Calculated properties

According to DFT (PBEsol), Pt2Mo-type VNi2 has a density of electronic states g(E) within roughly 0.2 eV on either side of the Fermi level of 0.888 states/eV per atom and an average Fermi velocity of 3.358 10⁵ m/s.
At the DFT-LDA level, a (001)-oriented rock-salt HfN surface (space group Fm-3m) (8.9 Å thick film) shows a density of electronic states g(E) within roughly 0.2 eV on either side of the Fermi level of 0.447 states/eV per atom.
At the DFT (PBE) level, TaNbN2 (space group Pmc2_1) shows a density of electronic states g(E) within roughly 0.2 eV on either side of the Fermi level of 0.295 states/eV per atom.
According to DFT-LDA, TaTiSi2 (space group Cmmm) has a density of electronic states g(E) within roughly 0.2 eV on either side of the Fermi level of 0.514 states/eV per atom.